Calculated properties

MP2 (Psi4, basis: jun-cc-pV(Q+d)Z) run on F2(HO)Si-OCF3 finished: dissociation energy of the Si–O bond = 6.241 eV